GeIn2Te4 (R-3m) by rVV10 -> E_form -0.19 eV/atom